Calculated properties

harmonic transition-state theory on rev-vdW-DF2 run on the reaction Al(C2H5)3* → Al(C2H5)2* + C2H5* on Al-terminated θ-CuAl2(001) precovered with 2.2 dmap per nm², 1.83 nm² cell, dmap: 1-dimethylamino-2-propoxide (remark: this method missed its lab check on clean surfaces' barriers; the layer rearranges into a higher form than its reference, and a lower one may exist; may be too fast, as any rise to the separated fragments isn't counted) finished: base-10 logarithm of the reaction probability per incident gas molecule at 300 °C, if not blocked by the layer = -7.5
harmonic transition-state theory on r2SCAN+rVV10//rev-vdW-DF2 run on the reaction CH3OH* → CH2OH* + H* on Ir(111) precovered with 3.9 F per nm², 1.03 nm² cell (remark: the same calculation in rev-vdW-DF2 missed its lab check on clean surfaces' barriers; any barrier to entering the layer is left out) finished: base-10 logarithm of the reaction probability per incident gas molecule at 300 °C, if not blocked by the layer = 0.0
harmonic transition-state theory on optB88-vdW//rev-vdW-DF2 run on the reaction H2O* → OH* + H* on Ru(10-15) precovered with 13.3 O per nm², 1.35 nm² cell (remark: the same calculation in rev-vdW-DF2 missed its lab check on clean surfaces' barriers; the barrier may be too high, as the path starts above the reactants' lowest state; the layer rearranges into a higher form than its reference, and a lower one may exist; the search may have missed a lower arrangement of the layer) finished: base-10 logarithm of the reaction probability per incident gas molecule at 300 °C, if not blocked by the layer = -13.4
harmonic transition-state theory on RPBE//rev-vdW-DF2 run on the reaction Rh(cod)(Cp)* → Rh(cod)* + (Cp)* on Rh(111) precovered with 3.8 NH per nm², 1.57 nm² cell, cod: 1,5-cyclooctadiene (remark: any barrier to entering the layer is left out; only an estimate, as no saddle converged; may be too fast, as any rise to the separated fragments isn't counted) finished: base-10 logarithm of the reaction probability per incident gas molecule at 300 °C, if not blocked by the layer = -17.4
harmonic transition-state theory on RPBE//rev-vdW-DF2 run on the reaction Mo(PhEt)2* → Mo(cyclo[C(CHCH3)CHCHCHCHCH])(PhEt)* + H* on Mo(110) precovered with 9.1 O per nm², 1.75 nm² cell, PhEt: ethylbenzene (remark: any barrier to entering the layer is left out) finished: base-10 logarithm of the reaction probability per incident gas molecule at 300 °C, if not blocked by the layer = -20.8
harmonic transition-state theory on RPBE//rev-vdW-DF2 run on reaction Co(CO)3(NO)* → Co(CO)3* + NO* on Si-terminated CoSi2(111) precovered with 3.6 CO per nm², A = 1.12 nm² (remark: the path may rise further; only an estimate, as no saddle converged; may be too fast, as any rise to the separated fragments isn't counted) finished: base-10 logarithm of the reaction probability per incident gas molecule at 300 °C, if not blocked by the layer = -20.5
harmonic transition-state theory on r2SCAN+rVV10//rev-vdW-DF2 run on reaction N2* → 2 N* on Si-terminated tetragonal MoSi2(112) precovered with 16.9 Si per nm², A = 1.24 nm² (remark: the same calculation in rev-vdW-DF2 missed its lab check on clean surfaces' barriers; the layer has a lower arrangement that the search missed; the surface itself rearranges; counts from the reactant's rearranged layer) finished: log₁₀ of the surface reaction probability per collision from the gas phase at 300 °C = -7.6
harmonic transition-state theory on r2SCAN+rVV10//rev-vdW-DF2 run on the reaction SiCl2* → SiCl* + Cl* on Si-terminated C54-TiSi2(111) precovered with 17.6 Si per nm², 1.36 nm² cell (remark: the same calculation in rev-vdW-DF2 missed its lab check on clean surfaces' barriers; the layer has a lower arrangement that the search missed; the surface itself rearranges; the layer rearranges into a lower form than its reference; the search may have missed a lower arrangement of the layer) finished: log₁₀ of the surface reaction probability per collision from the gas phase at 300 °C = 0.0